Simulation summary

With PBEsol on HSE06 geometries, we obtain for the Ni_{i} defect in wurtzite gallium nitride in P63mc, No. 186 (charge +1, spin 1/2, about Cs symmetry, nucleus: Ga with 4 N at 1.90 to 2.04 Å and 1 Ni at 2.38 Å, 2.38 Å from the atom with the most spin) (remark: the isotropic part lacks core polarization) an isotropic ⁶⁹Ga hyperfine coupling a of -17.3 MHz and an axial ⁶⁹Ga hyperfine coupling b (A∥ = a + 2b) of 4.87 MHz.